Relaxed structures from a DFT study of W on Si's site at the Si core of the basal 90° Shockley partial in SiC (P63mc)

They can include metastable forms and reference structures, such as a clean host or a free molecule. Learned potentials proposed many of the starting structures, and made any amorphous part.

The defect in the dipole's cell (C448Si447W, net moment 2 μB), relaxed in r2SCAN:
896
Lattice="19.5304 -20.1947 -1.4829 17.7455 20.1947 1.5496 0 0 12.3107" pbc="T T T"
C 7.011 -2.979 -0.085
Si 5.334 -2.253 -0.105
C 19.11 -17.969 -0.037
Si 20.906 -17.345 -0.037
C 20.988 -15.451 -0.012
C 15.695 -15.423 -0.016
Si 17.468 -14.801 -0.01
Si 22.779 -14.826 -0.005
C 17.502 -12.907 0.012
C 22.817 -12.921 0.022
Si 15.739 -12.275 0.014
Si 21.044 -12.286 0.02
Si 26.39 -12.313 0.046
C 10.43 -10.414 0.024
C 15.737 -10.396 0.033
C 21.053 -10.391 0.04
Si 13.964 -9.778 0.033
Si 19.273 -9.76 0.041
Si 24.619 -9.747 0.05
C 8.648 -7.952 0.004
Si 10.42 -7.356 0.037
C 31.813 -5.315 0.027
Si 6.935 -4.853 -0.034
Si 28.178 -4.571 0.038
C 33.737 -2.81 -0.009
C 28.166 -2.592 0.005
Si 31.969 -2.147 -0.023
C 26.399 -10.395 0.052
C 13.941 -7.9 0.052
C 19.249 -7.864 0.061
C 24.615 -7.83 0.066
C 29.973 -7.822 0.052
Si 15.696 -7.258 0.061
Si 21.021 -7.232 0.067
Si 26.399 -7.176 0.067
C 10.411 -5.508 0.062
C 15.643 -5.375 0.086
C 20.966 -5.341 0.089
C 26.383 -5.254 0.082
Si 12.138 -4.819 0.085
Si 17.39 -4.727 0.092
Si 22.734 -4.696 0.096
C 12.082 -2.934 0.133
C 17.274 -2.835 0.117
C 22.616 -2.803 0.127
Si 15.479 -2.218 0.126
Si 20.788 -2.188 0.121
Si 26.219 -2.066 0.13
C 20.568 -0.303 0.14
Si 18.761 0.323 0.131
Si 10.319 -2.407 0.157
C 15.251 -0.333 0.154
Si 13.424 0.279 0.199
Si 23.991 0.329 0.194
C 25.821 -0.182 0.297
C 9.896 -0.573 0.453
C 8.309 -0.558 1.1
C 29.633 -0.192 1.317
C 4.438 -2.875 1.446
Si 7.89 -2.391 1.441
Si 2.715 -2.213 1.448
C 2.934 -0.318 1.409
Si 4.761 0.293 1.362
Si 31.42 0.388 1.429
C 4.941 2.184 1.427
Si 6.779 2.768 1.437
Si 18.253 -17.332 1.504
C 23.66 -15.471 1.53
C 18.334 -15.441 1.525
Si 14.84 -14.776 1.527
Si 20.115 -14.812 1.53
C 14.86 -12.893 1.549
Si 7.767 -7.35 1.537
C 7.779 -5.495 1.52
C 31.001 -2.758 1.53
Si 34.672 -2.184 1.523
Si 29.211 -2.047 1.506
C 34.885 -0.291 1.487
Si 36.688 0.334 1.498
C 31.597 2.276 1.497
Si 33.37 2.883 1.51
Si 28.208 3.023 1.543
C 6.821 4.677 1.493
C 28.186 4.869 1.541
Si 29.956 5.453 1.539
Si 10.429 10.441 1.544
C 15.8 12.311 1.529
C 21.099 12.284 1.533
Si 17.584 12.932 1.526
Si 22.871 12.887 1.534
Si 12.242 12.977 1.528
C 17.645 14.825 1.504
C 22.908 14.764 1.51
Si 14.1 15.487 1.502
Si 19.436 15.452 1.499
C 19.556 17.349 1.467
Si 17.813 17.996 1.468
C 20.154 -12.913 1.554
C 25.489 -12.944 1.577
Si 13.094 -12.271 1.551
Si 18.386 -12.282 1.555
Si 23.714 -12.294 1.567
C 13.089 -10.405 1.568
C 18.389 -10.394 1.575
C 23.726 -10.389 1.584
Si 11.314 -9.805 1.565
Si 16.614 -9.764 1.576
Si 21.943 -9.755 1.584
Si 27.291 -9.746 1.595
C 11.302 -7.944 1.577
C 16.588 -7.875 1.597
C 21.928 -7.851 1.603
C 27.296 -7.817 1.602
Si 13.053 -7.297 1.592
Si 18.351 -7.243 1.603
Si 23.707 -7.21 1.608
Si 29.079 -7.168 1.59
C 13.018 -5.424 1.62
C 18.293 -5.355 1.627
C 23.664 -5.31 1.629
C 29.092 -5.232 1.578
Si 9.542 -4.917 1.602
Si 14.751 -4.752 1.63
Si 20.051 -4.715 1.633
Si 30.925 -4.658 1.563
Si 25.445 -4.643 1.631
C 10.508 2.086 1.649
Si 12.3 2.77 1.648
Si 17.692 2.838 1.642
C 12.235 4.674 1.605
C 17.61 4.727 1.612
C 22.915 4.761 1.611
Si 8.627 5.289 1.561
Si 14.018 5.333 1.604
Si 19.375 5.365 1.608
Si 24.662 5.43 1.595
C 8.636 7.221 1.555
C 13.99 7.241 1.579
C 19.337 7.258 1.583
C 24.64 7.305 1.579
C 29.958 7.322 1.558
Si 12.203 7.866 1.57
Si 17.556 7.88 1.578
Si 22.867 7.896 1.579
Si 28.183 7.924 1.562
C 12.206 9.78 1.551
C 17.549 9.772 1.556
C 22.855 9.767 1.561
Si 15.775 10.408 1.551
Si 21.088 10.398 1.555
Si 26.397 10.38 1.564
C 9.557 -3.087 1.667
C 14.649 -2.859 1.663
C 19.93 -2.822 1.657
C 25.349 -2.739 1.669
Si 12.866 -2.26 1.682
Si 18.122 -2.201 1.657
Si 23.478 -2.168 1.676
C 17.914 -0.316 1.672
C 23.2 -0.297 1.735
Si 16.1 0.309 1.684
Si 21.403 0.335 1.689
C 15.931 2.202 1.652
C 21.213 2.226 1.663
Si 22.942 2.88 1.672
C 12.574 -0.377 1.765
C 26.514 2.343 1.783
Si 10.703 0.186 1.892
Si 26.654 0.503 1.925
Si 7.493 0.207 2.746
Si 28.855 0.532 2.837
C 5.621 -0.36 2.873
C 19.111 -17.97 3.04
Si 20.907 -17.345 3.04
Si 6.935 -4.852 3.044
C 7.011 -2.979 2.992
Si 5.334 -2.253 2.972
C 32.246 -0.263 2.98
Si 2.076 0.321 2.956
Si 34.043 0.349 3.022
C 7.685 2.106 2.967
C 2.246 2.213 2.979
C 34.215 2.24 3.046
Si 4.059 2.827 2.974
Si 5.932 5.333 3.034
C 14.977 14.842 3.044
C 20.289 14.808 3.043
Si 22.07 15.422 3.039
Si 16.779 15.466 3.039
C 16.898 17.363 3.012
C 20.988 -15.451 3.065
C 15.697 -15.424 3.062
Si 17.469 -14.801 3.068
Si 22.78 -14.826 3.073
C 17.503 -12.907 3.09
C 22.817 -12.921 3.1
Si 15.739 -12.275 3.091
Si 21.044 -12.286 3.098
Si 26.39 -12.313 3.123
C 10.429 -10.416 3.1
C 15.737 -10.396 3.11
C 21.053 -10.391 3.118
C 26.399 -10.395 3.13
Si 13.964 -9.778 3.11
Si 19.273 -9.76 3.118
Si 24.62 -9.747 3.127
C 8.648 -7.951 3.082
C 13.941 -7.9 3.129
C 19.249 -7.864 3.139
C 24.615 -7.831 3.143
C 29.973 -7.823 3.129
Si 10.42 -7.356 3.115
Si 15.696 -7.259 3.138
Si 21.021 -7.232 3.145
Si 26.399 -7.176 3.144
C 10.411 -5.507 3.139
C 31.814 -5.316 3.104
Si 28.18 -4.574 3.117
C 33.739 -2.811 3.069
C 28.171 -2.601 3.085
Si 31.971 -2.149 3.055
C 29.04 2.384 3.058
Si 9.543 2.693 3.139
Si 30.789 2.942 3.051
C 9.527 4.628 3.118
C 14.932 4.711 3.149
C 25.544 4.831 3.137
C 30.82 4.816 3.072
Si 11.319 5.298 3.133
Si 16.705 5.355 3.146
Si 22.024 5.384 3.147
Si 27.301 5.465 3.089
C 11.31 7.222 3.111
C 16.669 7.253 3.121
C 21.992 7.269 3.122
C 27.295 7.326 3.097
Si 9.53 7.867 3.095
Si 14.883 7.874 3.115
Si 20.217 7.885 3.118
Si 25.519 7.914 3.111
C 9.537 9.79 3.083
C 14.881 9.774 3.093
C 20.206 9.768 3.097
C 25.511 9.774 3.105
Si 13.104 10.418 3.087
Si 18.437 10.405 3.091
Si 23.737 10.386 3.097
C 13.126 12.33 3.069
C 18.457 12.3 3.069
C 23.739 12.259 3.078
Si 14.92 12.946 3.065
Si 20.234 12.919 3.067
C 15.643 -5.375 3.164
C 20.965 -5.341 3.167
C 26.383 -5.254 3.159
Si 12.138 -4.819 3.163
Si 17.39 -4.728 3.17
Si 22.734 -4.698 3.177
C 12.082 -2.934 3.211
C 17.274 -2.835 3.194
C 22.614 -2.807 3.209
Si 10.319 -2.407 3.234
Si 15.478 -2.219 3.204
Si 20.787 -2.19 3.201
Si 26.222 -2.084 3.22
C 15.25 -0.333 3.232
C 20.565 -0.307 3.222
Si 18.76 0.322 3.211
C 13.241 2.171 3.2
C 18.588 2.215 3.19
C 23.862 2.256 3.195
Si 15.013 2.819 3.185
Si 20.335 2.852 3.191
Si 25.569 2.972 3.222
C 20.269 4.739 3.153
Si 13.423 0.279 3.277
Si 24.041 0.362 3.275
C 25.831 -0.236 3.394
C 9.896 -0.573 3.53
C 8.309 -0.558 4.177
C 29.645 -0.202 4.401
Si 4.761 0.293 4.44
C 4.438 -2.875 4.523
Si 7.89 -2.391 4.518
Si 2.715 -2.213 4.526
C 2.934 -0.318 4.487
Si 31.428 0.384 4.51
C 4.941 2.184 4.505
Si 6.779 2.768 4.515
C 19.556 17.349 4.545
Si 17.813 17.996 4.545
C 18.011 19.892 4.519
Si 18.256 -17.332 4.582
C 23.66 -15.471 4.608
C 18.335 -15.441 4.603
Si 14.839 -14.776 4.604
Si 20.115 -14.811 4.608
C 14.86 -12.893 4.626
C 20.154 -12.913 4.632
Si 13.093 -12.272 4.627
Si 18.386 -12.282 4.632
Si 23.714 -12.295 4.645
C 13.089 -10.405 4.644
Si 11.314 -9.806 4.642
Si 7.767 -7.35 4.614
C 7.779 -5.494 4.598
Si 30.927 -4.661 4.641
C 31.004 -2.762 4.608
Si 34.673 -2.185 4.601
Si 29.215 -2.054 4.585
C 34.886 -0.291 4.566
Si 36.689 0.333 4.576
C 31.606 2.273 4.579
Si 33.375 2.882 4.59
Si 28.175 3.016 4.605
C 6.821 4.677 4.571
C 28.181 4.865 4.616
Si 8.627 5.289 4.639
Si 29.952 5.449 4.615
C 8.636 7.221 4.633
C 29.955 7.319 4.635
Si 12.203 7.866 4.647
Si 28.18 7.921 4.638
C 12.206 9.78 4.628
C 17.549 9.772 4.634
C 22.855 9.767 4.639
Si 10.429 10.44 4.621
Si 15.775 10.409 4.628
Si 21.088 10.398 4.632
Si 26.398 10.381 4.642
C 15.8 12.311 4.607
C 21.099 12.284 4.61
Si 17.584 12.932 4.604
Si 22.871 12.887 4.611
Si 12.242 12.976 4.606
C 17.645 14.825 4.582
C 22.908 14.764 4.587
Si 14.1 15.486 4.58
Si 19.436 15.452 4.576
C 25.49 -12.944 4.655
C 18.389 -10.394 4.653
C 23.726 -10.389 4.661
Si 16.614 -9.764 4.653
Si 21.942 -9.755 4.661
Si 27.291 -9.746 4.672
C 11.302 -7.945 4.654
C 16.587 -7.875 4.674
C 21.927 -7.852 4.68
C 27.296 -7.818 4.679
Si 13.053 -7.298 4.67
Si 18.351 -7.243 4.681
Si 23.706 -7.212 4.686
Si 29.08 -7.17 4.668
C 13.018 -5.424 4.697
C 18.292 -5.356 4.704
C 23.663 -5.315 4.707
C 29.093 -5.236 4.656
Si 9.542 -4.917 4.679
Si 14.75 -4.752 4.708
Si 20.051 -4.716 4.711
Si 25.443 -4.65 4.711
C 9.557 -3.086 4.744
C 14.649 -2.859 4.74
C 19.928 -2.824 4.736
Si 18.12 -2.202 4.735
Si 23.482 -2.161 4.75
C 10.507 2.086 4.726
C 15.929 2.202 4.731
C 21.24 2.229 4.727
C 26.437 2.385 4.74
Si 12.3 2.77 4.726
Si 17.689 2.838 4.722
Si 22.979 2.875 4.728
C 12.234 4.674 4.682
C 17.609 4.727 4.69
C 22.917 4.761 4.688
Si 14.017 5.333 4.682
Si 19.373 5.367 4.686
Si 24.661 5.435 4.673
C 13.99 7.241 4.656
C 19.336 7.259 4.661
C 24.641 7.303 4.654
Si 17.556 7.881 4.656
Si 22.867 7.896 4.656
C 25.346 -2.754 4.751
Si 12.865 -2.26 4.76
C 12.574 -0.377 4.842
C 17.912 -0.317 4.75
C 23.212 -0.282 4.801
Si 16.099 0.309 4.762
Si 21.411 0.336 4.762
Si 10.703 0.186 4.97
Si 26.629 0.537 4.965
Si 7.492 0.207 5.824
Si 28.843 0.545 5.891
C 5.621 -0.36 5.951
Si 2.076 0.321 6.034
C 7.685 2.106 6.045
C 19.111 -17.969 6.119
Si 20.907 -17.345 6.119
C 20.988 -15.451 6.143
C 15.697 -15.424 6.138
Si 17.469 -14.8 6.144
Si 6.934 -4.852 6.122
C 7.011 -2.979 6.07
C 33.74 -2.812 6.147
Si 5.334 -2.253 6.05
Si 31.972 -2.151 6.134
C 32.249 -0.265 6.061
Si 34.045 0.349 6.101
C 2.245 2.213 6.057
C 34.221 2.239 6.124
C 29.022 2.392 6.117
Si 4.059 2.827 6.052
Si 30.781 2.942 6.12
C 30.818 4.816 6.148
Si 5.932 5.333 6.111
C 13.126 12.33 6.147
C 18.457 12.3 6.147
Si 14.92 12.945 6.143
Si 20.234 12.919 6.145
C 14.977 14.841 6.122
C 20.289 14.808 6.121
Si 22.07 15.422 6.117
Si 16.78 15.466 6.117
C 16.898 17.363 6.09
Si 22.779 -14.826 6.15
C 17.503 -12.907 6.167
C 22.817 -12.921 6.177
Si 15.74 -12.275 6.168
Si 21.044 -12.286 6.176
Si 26.39 -12.313 6.201
C 10.429 -10.415 6.177
C 15.737 -10.396 6.187
C 21.053 -10.391 6.195
C 26.4 -10.396 6.208
Si 13.964 -9.778 6.187
Si 19.273 -9.76 6.196
Si 24.62 -9.748 6.205
C 8.648 -7.95 6.159
C 13.941 -7.9 6.206
C 19.249 -7.864 6.216
C 24.615 -7.832 6.221
C 29.973 -7.824 6.208
Si 10.42 -7.356 6.192
Si 15.695 -7.259 6.216
Si 21.021 -7.232 6.222
Si 26.399 -7.179 6.222
C 10.412 -5.507 6.217
C 15.642 -5.375 6.242
C 20.965 -5.341 6.244
C 26.383 -5.259 6.237
C 31.814 -5.317 6.183
Si 12.138 -4.818 6.24
Si 17.389 -4.728 6.247
Si 28.18 -4.576 6.193
C 28.17 -2.603 6.16
Si 9.543 2.693 6.217
C 9.527 4.628 6.196
C 14.931 4.711 6.227
C 20.27 4.738 6.229
C 25.543 4.834 6.21
Si 11.319 5.298 6.211
Si 16.704 5.355 6.223
Si 22.026 5.383 6.222
Si 27.301 5.466 6.165
C 11.31 7.222 6.188
C 16.668 7.254 6.198
C 21.993 7.268 6.198
C 27.295 7.327 6.175
Si 9.53 7.867 6.173
Si 14.882 7.874 6.192
Si 20.217 7.885 6.196
Si 25.519 7.914 6.187
C 9.537 9.79 6.161
C 14.881 9.774 6.171
C 20.206 9.768 6.175
C 25.511 9.775 6.182
Si 13.104 10.418 6.164
Si 18.437 10.405 6.169
Si 23.737 10.387 6.175
C 23.739 12.26 6.155
Si 22.734 -4.696 6.252
C 12.082 -2.933 6.289
C 17.273 -2.836 6.272
C 22.615 -2.803 6.282
Si 10.319 -2.407 6.312
Si 15.478 -2.219 6.282
Si 20.787 -2.189 6.276
Si 26.222 -2.079 6.29
C 15.248 -0.334 6.309
C 20.567 -0.305 6.295
Si 18.762 0.322 6.286
C 13.239 2.171 6.278
C 18.597 2.215 6.262
C 23.864 2.259 6.27
Si 15.011 2.819 6.262
Si 20.349 2.851 6.259
Si 25.569 2.971 6.251
Si 13.422 0.279 6.355
Si 24.045 0.366 6.352
C 25.841 -0.225 6.458
C 9.896 -0.573 6.608
C 8.309 -0.558 7.255
C 29.625 -0.195 7.467
Si 4.761 0.293 7.518
C 4.438 -2.875 7.601
Si 7.89 -2.391 7.596
Si 2.715 -2.213 7.604
C 2.934 -0.318 7.564
C 34.886 -0.291 7.645
Si 31.419 0.386 7.582
C 4.941 2.184 7.583
C 31.608 2.274 7.645
Si 6.779 2.768 7.593
C 6.821 4.677 7.649
C 19.556 17.349 7.623
Si 17.813 17.996 7.623
C 18.011 19.892 7.597
Si 18.252 -17.332 7.66
C 23.66 -15.471 7.685
C 18.334 -15.44 7.681
Si 14.842 -14.773 7.68
Si 20.115 -14.812 7.686
C 14.862 -12.891 7.703
C 20.154 -12.913 7.71
C 25.49 -12.944 7.732
Si 13.096 -12.27 7.704
Si 18.386 -12.282 7.71
Si 23.714 -12.295 7.722
C 13.089 -10.404 7.722
C 18.389 -10.394 7.73
C 23.726 -10.389 7.739
Si 11.314 -9.805 7.719
Si 16.614 -9.764 7.731
Si 21.942 -9.755 7.739
C 11.302 -7.944 7.731
Si 7.767 -7.35 7.692
Si 13.053 -7.297 7.747
Si 29.079 -7.169 7.746
C 7.779 -5.494 7.675
C 29.093 -5.235 7.734
Si 30.925 -4.659 7.719
C 31.001 -2.759 7.686
Si 34.673 -2.185 7.68
Si 29.21 -2.05 7.659
Si 36.689 0.334 7.654
Si 33.376 2.882 7.662
Si 28.178 3.02 7.671
C 28.183 4.869 7.692
Si 8.627 5.288 7.716
Si 24.661 5.436 7.744
Si 29.954 5.452 7.691
C 8.637 7.221 7.711
C 13.99 7.241 7.734
C 19.336 7.259 7.737
C 24.641 7.305 7.729
C 29.956 7.321 7.713
Si 12.203 7.866 7.725
Si 17.555 7.881 7.733
Si 22.867 7.896 7.732
Si 28.181 7.922 7.716
C 12.206 9.78 7.706
C 17.549 9.772 7.712
C 22.855 9.768 7.716
Si 10.429 10.44 7.699
Si 15.775 10.409 7.706
Si 21.088 10.398 7.71
Si 26.398 10.382 7.719
C 15.799 12.311 7.685
C 21.099 12.284 7.688
Si 17.584 12.932 7.682
Si 22.871 12.888 7.689
Si 12.242 12.976 7.684
C 17.645 14.825 7.659
C 22.908 14.764 7.665
Si 14.101 15.485 7.658
Si 19.436 15.452 7.654
Si 27.291 -9.746 7.75
C 16.587 -7.875 7.752
C 21.927 -7.852 7.758
C 27.296 -7.818 7.758
Si 18.351 -7.243 7.759
Si 23.706 -7.212 7.763
C 13.018 -5.424 7.775
C 18.292 -5.356 7.782
C 23.663 -5.315 7.783
Si 9.542 -4.917 7.757
Si 14.75 -4.752 7.785
Si 20.05 -4.716 7.788
Si 25.443 -4.65 7.786
C 9.557 -3.087 7.822
C 14.649 -2.859 7.818
C 19.928 -2.824 7.811
C 25.346 -2.754 7.821
Si 12.865 -2.26 7.838
Si 18.12 -2.202 7.812
Si 23.481 -2.16 7.823
C 17.911 -0.317 7.825
Si 16.099 0.309 7.838
Si 21.41 0.336 7.836
C 10.507 2.086 7.804
C 15.929 2.202 7.805
C 21.242 2.229 7.801
C 26.44 2.386 7.765
Si 12.3 2.77 7.804
Si 17.689 2.838 7.794
Si 22.981 2.876 7.799
C 12.234 4.674 7.76
C 17.609 4.727 7.766
C 22.918 4.761 7.764
Si 14.017 5.333 7.759
Si 19.373 5.367 7.761
C 12.574 -0.377 7.92
C 23.21 -0.281 7.874
Si 10.703 0.186 8.048
Si 26.622 0.542 8.039
Si 7.493 0.207 8.902
C 5.621 -0.36 9.028
Si 28.838 0.557 8.968
C 7.011 -2.979 9.148
Si 5.334 -2.253 9.128
C 32.241 -0.262 9.136
Si 2.076 0.321 9.112
C 7.685 2.106 9.122
C 2.246 2.213 9.135
Si 4.059 2.827 9.13
C 19.11 -17.969 9.196
Si 20.906 -17.345 9.196
C 20.988 -15.451 9.221
C 15.696 -15.423 9.217
Si 17.468 -14.801 9.223
Si 22.779 -14.826 9.228
C 17.503 -12.907 9.245
Si 15.74 -12.275 9.246
C 8.648 -7.951 9.237
Si 6.934 -4.852 9.199
C 33.738 -2.81 9.225
C 28.167 -2.6 9.236
Si 31.969 -2.148 9.211
Si 34.041 0.35 9.178
C 34.214 2.24 9.202
C 29.052 2.4 9.171
Si 30.796 2.948 9.187
C 30.824 4.821 9.223
Si 5.932 5.333 9.189
Si 27.304 5.468 9.242
C 9.537 9.79 9.239
C 14.881 9.774 9.248
Si 13.104 10.418 9.242
Si 18.437 10.405 9.247
C 13.126 12.33 9.225
C 18.457 12.3 9.224
C 23.739 12.26 9.233
Si 14.92 12.945 9.221
Si 20.234 12.919 9.222
C 14.977 14.841 9.2
C 20.289 14.808 9.198
Si 22.07 15.422 9.195
Si 16.78 15.466 9.195
C 16.898 17.363 9.168
C 22.817 -12.921 9.255
Si 21.044 -12.286 9.253
Si 26.39 -12.313 9.279
C 10.43 -10.413 9.254
C 15.737 -10.395 9.266
C 21.053 -10.391 9.273
C 26.399 -10.395 9.285
Si 13.964 -9.778 9.265
Si 19.272 -9.76 9.274
Si 24.619 -9.748 9.283
C 13.941 -7.9 9.284
C 19.249 -7.864 9.294
C 24.615 -7.831 9.299
C 29.973 -7.823 9.286
Si 10.42 -7.356 9.27
Si 15.695 -7.259 9.294
Si 21.021 -7.232 9.3
Si 26.399 -7.177 9.3
C 10.411 -5.507 9.295
C 15.643 -5.375 9.319
C 20.965 -5.342 9.322
C 26.382 -5.256 9.315
C 31.813 -5.315 9.261
Si 12.138 -4.819 9.318
Si 17.39 -4.728 9.325
Si 22.734 -4.698 9.327
Si 28.179 -4.573 9.27
C 17.274 -2.835 9.35
C 18.589 2.215 9.334
C 23.868 2.258 9.346
Si 9.543 2.693 9.295
Si 15.013 2.819 9.34
Si 20.336 2.852 9.326
Si 25.577 2.978 9.28
C 9.527 4.628 9.274
C 14.932 4.711 9.305
C 20.268 4.739 9.303
C 25.546 4.836 9.28
Si 11.319 5.298 9.289
Si 16.705 5.355 9.3
Si 22.023 5.384 9.296
C 11.31 7.222 9.266
C 16.669 7.253 9.276
C 21.992 7.269 9.274
C 27.295 7.329 9.253
Si 9.53 7.867 9.25
Si 14.883 7.874 9.27
Si 20.216 7.885 9.273
Si 25.519 7.917 9.263
C 20.206 9.768 9.253
C 25.512 9.776 9.258
Si 23.737 10.387 9.252
C 12.082 -2.934 9.366
C 22.614 -2.807 9.354
Si 10.319 -2.407 9.39
Si 15.478 -2.219 9.359
Si 20.787 -2.19 9.351
Si 26.216 -2.083 9.36
C 15.25 -0.333 9.387
C 20.564 -0.307 9.368
Si 13.423 0.279 9.432
Si 18.76 0.322 9.361
Si 24.04 0.361 9.426
C 13.24 2.171 9.355
C 25.825 -0.238 9.521
C 9.896 -0.573 9.686
C 8.309 -0.558 10.333
C 29.621 -0.187 10.545
C 2.934 -0.318 10.642
Si 4.761 0.293 10.596
Si 18.252 -17.332 10.737
C 4.438 -2.875 10.679
Si 7.89 -2.391 10.674
Si 2.715 -2.213 10.681
Si 29.208 -2.044 10.735
C 34.884 -0.291 10.721
Si 36.688 0.334 10.731
Si 31.414 0.39 10.66
C 4.941 2.184 10.661
C 26.534 2.348 10.714
C 31.597 2.278 10.728
Si 6.779 2.768 10.67
Si 33.37 2.883 10.743
Si 28.223 3.029 10.722
C 6.821 4.677 10.727
C 17.645 14.825 10.737
C 22.908 14.764 10.743
Si 14.1 15.486 10.735
Si 19.436 15.452 10.732
C 19.556 17.349 10.7
Si 17.813 17.996 10.701
C 18.011 19.892 10.675
C 23.66 -15.471 10.763
C 18.333 -15.441 10.758
Si 14.84 -14.775 10.76
Si 20.114 -14.812 10.763
C 14.861 -12.893 10.781
C 20.154 -12.913 10.787
C 25.489 -12.944 10.81
Si 13.095 -12.27 10.783
Si 18.386 -12.282 10.788
Si 23.714 -12.294 10.8
C 13.089 -10.404 10.8
C 18.389 -10.394 10.808
C 23.726 -10.389 10.817
Si 11.314 -9.806 10.798
Si 16.614 -9.764 10.809
Si 21.943 -9.755 10.817
Si 27.291 -9.746 10.828
C 11.302 -7.944 10.809
C 16.587 -7.875 10.83
C 21.927 -7.851 10.836
C 27.296 -7.817 10.835
Si 7.767 -7.35 10.77
Si 13.053 -7.297 10.825
Si 18.351 -7.243 10.836
Si 23.706 -7.21 10.841
Si 29.079 -7.168 10.824
C 7.779 -5.494 10.753
C 29.092 -5.232 10.812
Si 9.542 -4.917 10.835
Si 30.924 -4.657 10.796
C 30.998 -2.756 10.763
Si 34.672 -2.184 10.757
C 12.235 4.674 10.838
C 17.61 4.727 10.844
C 22.915 4.762 10.839
C 28.192 4.875 10.766
Si 8.627 5.289 10.794
Si 14.018 5.333 10.837
Si 19.374 5.365 10.84
Si 24.66 5.44 10.815
Si 29.96 5.457 10.767
C 8.636 7.221 10.788
C 13.99 7.241 10.812
C 19.337 7.258 10.816
C 24.638 7.311 10.801
C 29.96 7.324 10.79
Si 12.203 7.866 10.803
Si 17.556 7.881 10.811
Si 22.866 7.898 10.809
Si 28.184 7.925 10.793
C 12.206 9.78 10.784
C 17.549 9.772 10.79
C 22.854 9.769 10.794
Si 10.429 10.44 10.777
Si 15.775 10.408 10.784
Si 21.087 10.398 10.788
Si 26.398 10.38 10.797
C 15.8 12.31 10.763
C 21.099 12.285 10.766
Si 17.584 12.932 10.759
Si 22.871 12.887 10.767
Si 12.242 12.976 10.762
C 13.018 -5.424 10.853
C 18.293 -5.355 10.86
C 23.663 -5.311 10.861
Si 14.751 -4.752 10.863
Si 20.051 -4.715 10.866
Si 25.444 -4.646 10.865
C 9.557 -3.087 10.9
C 14.649 -2.859 10.896
C 19.93 -2.822 10.89
C 25.346 -2.746 10.903
Si 12.866 -2.26 10.915
Si 18.122 -2.201 10.89
Si 23.477 -2.169 10.896
C 17.914 -0.316 10.903
C 23.198 -0.299 10.94
Si 16.1 0.309 10.916
Si 21.403 0.335 10.91
C 10.508 2.086 10.882
C 15.931 2.202 10.884
C 21.215 2.226 10.864
Si 12.3 2.77 10.881
Si 17.692 2.838 10.873
Si 22.945 2.88 10.855
C 12.574 -0.377 10.998
Si 10.703 0.186 11.125
Si 26.644 0.522 11.084
Si 7.493 0.207 11.979
C 5.621 -0.36 12.106
Si 28.834 0.546 12.06
C 32.242 -0.261 12.212
Si 2.076 0.321 12.189
C 7.686 2.106 12.2
C 2.245 2.213 12.213
Si 4.059 2.827 12.208
C 16.897 17.364 12.246
Si 34.041 0.35 12.254
C 34.214 2.24 12.28
C 29.015 2.397 12.272
Si 30.779 2.945 12.276
C 30.819 4.819 12.304
Si 5.932 5.333 12.267
Si 27.314 5.473 12.317
C 11.31 7.222 12.344
C 27.304 7.335 12.331
Si 9.53 7.867 12.328
Si 14.883 7.874 12.348
Si 25.52 7.909 12.342
C 9.537 9.79 12.317
C 14.881 9.773 12.326
C 20.206 9.768 12.33
C 25.511 9.772 12.337
Si 13.104 10.418 12.32
Si 18.437 10.404 12.325
Si 23.738 10.386 12.33
C 13.126 12.33 12.303
C 18.457 12.3 12.302
C 23.739 12.259 12.311
Si 14.92 12.946 12.298
Si 20.234 12.919 12.3
C 14.976 14.842 12.277
C 20.289 14.808 12.276
Si 22.07 15.422 12.272
Si 16.779 15.466 12.272
C 13.241 2.171 12.433
C 18.593 2.215 12.417
C 23.695 2.185 12.427
Si 9.543 2.693 12.372
Si 15.014 2.819 12.418
Si 20.343 2.85 12.413
W 25.574 2.834 12.406
C 9.527 4.628 12.351
C 14.932 4.711 12.382
C 20.271 4.737 12.384
C 25.55 4.885 12.352
Si 11.319 5.298 12.367
Si 16.706 5.354 12.378
Si 22.027 5.382 12.377
C 16.669 7.253 12.354
C 21.995 7.268 12.353
Si 20.218 7.884 12.351
C 18.01 19.892 13.752
